Calculated properties

| Crystal | System | Method | Remark | Result |
|---|---|---|---|---|
| isolated S⁰–Ti⁰ atom pair | unrestricted formalism, lowest electronic state obtained | scalar-relativistic r2SCAN | - | net unpaired electron count at an internuclear distance of 1.2 Å 4; net unpaired electron count at an internuclear distance of 1.3 Å 2; net unpaired electron count at an internuclear distance of 1.4 Å 2; net unpaired electron count at an internuclear distance of 1.5 Å 2; net unpaired electron count at an internuclear distance of 1.6 Å 2; net unpaired electron count at an internuclear distance of 1.8 Å 2 |
| NH2/NH-terminated amorphous Si3N4 (4.3 NH2/nm², 4.3 NH/nm²) | reaction N-H* + SiH3Cl → N-SiH3* + HCl, surface cell area 1.16 nm², p = 10 Pa | transition-state theory on HSE06-D3(BJ)//r2SCAN+rVV10 | r2SCAN+rVV10 missed its lab check on sticking probabilities; its edge-sharing tetrahedra may be unusually reactive; one patch of a glass that a learned potential made; the slab has a lower form | Arrhenius activation energy Ea with the adsorbed state as initial state, T = 250 °C 0.68 eV; log k (base 10, k in s⁻¹) for the surface reaction from the adsorbed state at 250 °C 6.4; log10 of the probability of reaction per gas-surface collision at 250 °C -2.0 |
| pristine a-InGaZnO4 after adsorption of 6.9 H/nm² | 1.16 nm² surface cell | r2SCAN+rVV10 | a rebuilt layer, which a real surface needn't reach; from a provisional projection; one patch of a glass that a learned potential made | average Ga-O back-bond ICOHP before surface modification (bonds that stay intact, surface Ga that receives 1 added H) -5.53 eV; ICOHP_avg,after of retained Ga–O back bonds for surface Ga coordinated by 1 added H -5.55 eV |
| fluorinated bixbyite In2O3(111) slab with 3.4 F_bridge per nm² plus 1.1 adsorbed HF per nm² | removal of one surface atom as H2O(g), 1.78 nm² surface cell | RPBE//r2SCAN+rVV10 | not checked against measurements; a rebuilt layer, which a real surface needn't reach; an upper bound | energy required for removal at the least strongly held site found, any ligands being taken from the surface 0.82 eV |